(10-10) ordered Si0.5Ge0.5 surface (R-3m, #166), H-terminated 3.4 Å slab | MACE-MPA-0 (machine-learned potential) | surface energy referenced to the bulk and molecular H2 0.234 J m-2
(11-20) ordered Ge0.75Si0.25 surface (P3m1, #156), H-terminated 6.0 Å slab | r²SCAN (remark: doubtful: it includes the strain energy of another functional's geometry) | surface energy referenced to the bulk and molecular H2 0.294 J m-2
(10-10) 2H-SiC surface, H-terminated 8.0 Å slab | r²SCAN | surface energy referenced to the bulk and molecular H2 0.008 J m-2
Si2GeSn (P3m1), (11-20) surface, 4.1 Å film, hydrogen-capped | GGA-PBE | surface energy referenced to the bulk and molecular H2 0.207 J m-2
(010) SnGe5 surface (Imm2, #44), H-terminated 12.4 Å slab | PET-OMat-S (machine-learned potential) | surface energy referenced to the bulk and molecular H2 0.266 J m-2
(11-20) ordered Ge0.25Si0.75 surface (P3m1, #156), H-terminated 7.7 Å slab | r²SCAN (remark: doubtful: it includes the strain energy of another functional's geometry) | surface energy referenced to the bulk and molecular H2 0.197 J m-2
(010) Si3GeSn2 surface (Cm, #8), H-terminated 4.1 Å slab | r²SCAN (remark: doubtful: it includes the strain energy of another functional's geometry) | surface energy referenced to the bulk and molecular H2 0.214 J m-2
(010) SnSi2Ge3 surface (Imm2, #44), H-terminated 12.1 Å slab | GGA-PBEsol | surface energy referenced to the bulk and molecular H2 0.273 J m-2